r2SCAN+U predicts that Fr2RbMnO4 [Imm2, no. 44] has a splitting between the top valence band and the next same-spin band of 0.01 eV. r2SCAN+U predicts that FeMoO4Cl [P4/nmm, no. 129] has a splitting between the top valence band and the next same-spin band of 0.00 eV. r2SCAN+U predicts that Sr2YCu2CoO7 [Ima2, no. 46] has a splitting between the top valence band and the next same-spin band of 0.00 eV. r2SCAN predicts that Rb2AmP4O12 [I-4] has a splitting between the top valence band and the next same-spin band of 0.04 eV. r2SCAN predicts that InRhPuO6 [P-31c] has a splitting between the top valence band and the next same-spin band of 0.38 eV. r2SCAN+U gives SrBi3Fe3TiO12 [R3] a splitting between the top valence band and the next same-spin band of 0.01 eV. r2SCAN gives Y6MnSn2S14 [P3, no. 143] a splitting between the top valence band and the next same-spin band of 0.00 eV. r2SCAN+U gives NH4MnF3 [Pnma] a splitting between the top valence band and the next same-spin band of 0.00 eV.